First-principles data

compound & space group & system & method & remark & result \\
\hline
short-circuited MoN/wz-Al0.86B0.14N/MoN heterostructure (N-terminated electrodes, all layers (0001)-oriented) & - & 8 cation planes thick, ordered alloy with zigzag chains of the rarer cation, NiAs-type MoN strained to fit the film, abrupt single-domain model & HSE06 band edges on the r2SCAN+rVV10 line-up & this method missed its lab check; the electrode is strained by up to 6.4%; an electrode reconstructed; sensitive to spin & electron barrier (interface that the polarization points away from) 4.54 eV; electron barrier (interface that the polarization points toward) 3.02 eV; hole barrier (interface that the polarization points away from) 1.20 eV; hole barrier (interface that the polarization points toward) 2.72 eV \\
the reaction CCCH2CHC(O)O* + O* → CCCH2CC(O)O* + OH* on Ir(100) & - & - & RPBE//rev-vdW-DF2 & - & activation barrier from the separately adsorbed reactants 1.13 eV \\
purple gold (AuAl2) & Fm-3m, cubic & Mo(Al) center & RPBE on r2SCAN geometries & not checked against measurements; a moment differs between the k-meshes; may not be converged with the cell's size & solution energy (against bulk Mo and bulk Al) 2.63 eV \\
polar o-HfO2 (Pca21) with 12.5% Y on the cation sublattice in adjacent-site clusters and 3.12% compensating vacancies on the O sublattice & - & stress-free, Hf28Y4O62 cell, uniform polarization reversal with the polar and spacer layers swapping roles & DFT (PBEsol) & not checked against measurements & switching barrier 54.2 meV per formula unit; energy of the reversed state relative to the start, with the dopants left in place 44.1 meV per formula unit; spontaneous polarization (half the charge switched along c) 42.7 μC/cm² \\
hydroxylated (0001) surface of α-Al2O3 at a bridging OH coverage of 15.3 nm⁻² & - & band of the O-H stretch of weakly hydrogen-bonded OH bonded to two Al (the 2nd highest in wavenumber of 3 such; 2 modes per cell) at the reacting site after the step Ru(dmbd)(CO)3 → Ru(dmbd)(CO)2* + CO (dmbd = 2,3-dimethylbutadiene), 1.4 nm² cell & rev-vdW-DF2 & not checked against measurements; the product may have lower forms & infrared intensity (per cell, field normal to the surface) 33 km/mol \\
wet-etch reaction in which HF in water breaks the Si-Si bond of silicon modeled as a Si(SiH3)(OH)2-SiH3 cluster & - & 6 further explicit waters, etchant at 1 mol/L, associative path & PBE0-D3(BJ)/SMD//B3LYP-D4 & this method missed its lab check; in ωB97M-V/SMD it lies below a neighboring minimum, so is no barrier from that side & Gibbs energy of the third transition state relative to the separated reactants (H transfer, 25 °C) 44.9 kJ/mol \\
α-quartz SiO2(10-10) with 7.6 vicinal silanols per nm² & - & reaction O-H* + Si2Cl6 → O-Si(SiCl3)Cl2* + HCl (first ligand exchange; SiCl3 = trichlorosilyl), 1.31 nm² cell & r2SCAN+rVV10 & - & zero-point correction to the activation barrier (from the adsorbed state) -0.06 eV; zero-point correction to the transition-state energy (relative to the separated reactants) -0.04 eV; zero-point correction to the adsorption energy before reaction 0.01 eV; zero-point correction to the reaction energy (from the separated reactants to the separated products) -0.13 eV \\
Σ3 (111)[1-10] symmetric tilt grain boundary of CsCl-structured RuAl with substitutional W on Al sites & - & 3.24 solute atoms per nm² & LAK + Landauer transport & the same calculation in r2SCAN missed its lab check on pure metals' clean boundaries; the solute hardly binds there; the solute's site lies off the boundary plane; the functionals differ widely on the added resistance; may not be converged & specific resistance added to the clean boundary's 0.11 fΩ m²; specific resistance 1.64 fΩ m²; mean electron reflection probability 69.5 %; Landauer conductance per area 0.4240 ×10¹⁵ S/m² \\
germanium (Ge) & - & (S(Ge)–C(Ge)) defect complex, at the measured lattice, charge +1, spin 1/2, about C3v symmetry, nucleus: Ge with 1 C at 2.00 Å and 3 Ge at 2.46 to 2.50 Å, 2.0 Å from the atom with the most spin, mean of 3 alike & r2SCAN on HSE06 geometries & - & net spin on the atom (in its Voronoi cell) -0.016 electrons \\
amorphous In-Zn oxide (In:Zn = 2:1) & - & O atom (bonded to 2 In and 2 Zn at 1.96 to 2.20 Å), defect-free, quenched sample 5 & DFT (r2SCAN) & such values missed their lab check; a learned potential made the glass; the sign means little, as η is near 1 & quadrupole coupling C_Q of ¹⁷O 1.93 MHz; field-gradient asymmetry η 0.93 \\
bilayer of a-Al2O3 on top of a-InGaZnO4 & - & O atom (bonded to 3 Al at 1.77 to 1.98 Å; 2.1 Å from the defect's centre; 4.7 Å into the amorphous Al2O3 from the interface) at an O vacancy (charge +2; 4.3 Å into the amorphous Al2O3 from the interface) in a stack & PBEsol ΔSCF on HSE06 geometries & atoms' shifts narrowly missed their lab check; one small model of the interface; includes a wider rearrangement of the stack & core-level O 1s binding-energy shift (relative to the same atom without the defect) 1.24 eV; initial-state part of the O 1s shift (relative to the same atom without the defect) 1.46 eV; final-state (screening) part of the O 1s shift (relative to the same atom without the defect) -0.22 eV \\
monoclinic hafnia & - & (H(i)–Nb(Hf)) defect complex, charge +1, spin 1/2, about C1 symmetry, nucleus: Hf with 7 O at 2.04 to 2.24 Å, 3.41 Å from the atom with the most spin & r2SCAN on HSE06 geometries & hardly checked against measurements for such a metal; the isotropic part lacks core polarization & isotropic ¹⁷⁷Hf hyperfine coupling a 8.14 MHz; axial ¹⁷⁷Hf hyperfine coupling b (A∥ = a + 2b) 0.19 MHz \\
bare m-ZrO2(001) & - & etch step *ZrBr + HBr(g) → *ZrBr-Br + H (on 1 O), where Br is shared with Zr (HBr splitting its H-Br bond; once the site has reacted with 1 HBr), 1.07 nm² cell & transition-state theory on rev-vdW-DF2//r2SCAN+rVV10 & not checked against measurements; a lower path may exist; the saddle may be that of another motion; the surface is metastable, as it has a lower form & log10 of the rate constant of crossing the barrier in s⁻¹ (from the adsorbed state, 25 °C) 9.7; log10 of the rate constant of crossing the barrier in s⁻¹ (from the adsorbed state, 250 °C) 11.1; log10 of the rate constant of crossing the barrier in s⁻¹ (from the adsorbed state, 600 °C) 11.8 \\
aluminum nitride (AlN) & - & (Si(Al)–Li(Al)) defect complex, charge 0, spin 1/2, about C1 symmetry, nucleus: N with 4 Al at 1.89 to 1.91 Å, 2.89 Å from the atom with the most spin & PBEsol on HSE06 geometries & - & isotropic ¹⁴N hyperfine coupling a 2.33 MHz; axial ¹⁴N hyperfine coupling b (A∥ = a + 2b) 2.61 MHz; quadrupole coupling eQVzz/h of ¹⁴N 0.23 MHz; net spin on the atom (in its Voronoi cell) 0.049 electrons \\
a-InZnO (In:Zn = 1:5) & - & O atom (neighbours Zn at 1.97 Å (which has 3 O), Zn at 1.97 Å (4 O), In at 2.21 Å (6 O), Zn at 2.23 Å (5 O); 3.24 Å from the defect) at an O vacancy with one H 2.1 Å away (charge 0; as H on metal; the missing O was bonded to 4 Zn; the metals nearest to the vacant site are Zn at 1.9 Å, Zn at 2.0 Å, Zn at 2.1 Å, Zn at 2.4 Å and Zn at 2.7 Å) & HSE06 on r2SCAN geometries & not checked against measurements; a learned potential made the glass; it may ionize in a larger cell; this form is never the stable one in HSE06 & isotropic ¹⁷O hyperfine coupling -36.8 MHz; principal ¹⁷O hyperfine value (smallest in size) -30.6 MHz; principal ¹⁷O hyperfine value (middle in size) -30.9 MHz; principal ¹⁷O hyperfine value (largest in size) -48.9 MHz \\
elementary step Rh(hfac)* + O* → Rh* + CF3C(O)2CHC(CF3)O* on the Rh(100) surface & - & hfac: hexafluoroacetylacetonate & rev-vdW-DF2 & this method puts whole depositions too far uphill; a bond is so stretched that an adsorbate may be little more than its pieces & reaction energy (each species adsorbed separately) 0.61 eV \\
CH3CH2OH* dissociation to CH3CH2O* + H* on O/Mo(110) with 10.7 O atoms/nm² & - & 1.12 nm² cell & r2SCAN+rVV10//rev-vdW-DF2 & not checked against measurements; the layer rearranges into a lower form than its reference; the layer has a lower arrangement that the search missed & reaction energy (each species adsorbed separately) -1.28 eV \\
1L PbSnSeTe (SnS-type, top Sn/Se, bottom Pb/Te) & - & in a form that is relaxed from a start with the two planes slid opposite ways, and the metals close together between the chalcogens, on the polar form's lattice & r2SCAN+rVV10 & not checked against measurements & energy relative to the polar form 256.89 meV per 4-atom cell \\
amorphous Ga-Zn oxide (Ga:Zn = 1:5) & - & O atom (bonded to 1 Ga and 2 Zn; to 1 Ga and 3 Zn without the defect; 3.68 Å from the defect) at interstitial H (charge +1; as a hydroxyl; nearest metals Zn at 2.6 Å, Zn at 2.6 Å, Zn at 2.7 Å, Zn at 3.1 Å and Ga at 3.4 Å) & DFT (r2SCAN) & not checked against measurements; a learned potential made the glass; includes a lasting rearrangement of the glass; without the cell's charged background, about 0.2 eV higher per unit of positive charge; with the core hole its sign may differ & initial-state O 1s binding-energy shift (relative to its element's mean in the defect-free film) 0.35 eV; initial-state O 1s binding-energy shift (relative to the same atom without the defect) 0.17 eV \\
TiN(111) with a full NH adlayer extending the nitrogen sublattice & - & Zn atom (in C2H5Zn; bonded to C, and to 3 N of the surface) of the adsorbed product of the step N-H* + ZnEt2 → N-ZnEt* + C2H6, coverage 1.08 per nm² & r2SCAN ΔSCF on r2SCAN+rVV10 geometries & not checked against measurements; an idealized termination; the product may have lower forms; the hole is probably overscreened in this small cell & core-level Zn 2p3/2 binding-energy shift (relative to Zn bonded to 2 C in gaseous ZnEt2, after adding the adsorbate-free surface's work function) -4.16 eV; final-state (screening) part of the Zn 2p3/2 shift (relative to Zn bonded to 2 C in gaseous ZnEt2, after adding the adsorbate-free surface's work function) -2.32 eV \\
CHOH/Ru(0001) with 2.5 acac nm⁻² preadsorbed & - & 1.59 nm² cell, acac: acetylacetonate & r2SCAN+rVV10//rev-vdW-DF2 & the same calculation in rev-vdW-DF2 missed its lab check on clean surfaces & formation energy (against CH4(g), H2O(g) and H2(g)) 1.13 eV \\
amorphous Ga2O3 & - & Ga atom (bonded to 5 O; 3.26 Å from the defect) at interstitial H (charge -1; as a hydroxyl; nearest metals Ga at 2.4 Å, Ga at 2.5 Å, Ga at 2.7 Å, Ga at 3.3 Å and Ga at 3.3 Å) & LAK on r2SCAN geometries & such values missed their lab check; a learned potential made the glass; metals trap two of the electrons; includes a lasting rearrangement of the glass & quadrupole coupling C_Q of ⁷¹Ga 11.2 MHz \\
α-PbO2-type TiO2 with 4 P for Ti and 1 Ti vacancy in 16 formula units & - & lowest arrangement found, stress-free & r2SCAN+rVV10 & this method missed its lab check; the rutile cell can't hold a distortion that may lower it; the α-PbO2-type cell is partly reconstructed; these methods wrongly put other TiO2 phases below rutile; the α-PbO2-type cell's phonons weren't tested & energy relative to the rutile phase -78.3 meV per formula unit \\
boron arsenide (BAs) & F-43m, cubic & in compression along [100], other stresses relaxed & DFT (r2SCAN) & - & stiffness of the softest long-wavelength acoustic wave (at 20% compressive strain) 25.8 GPa \\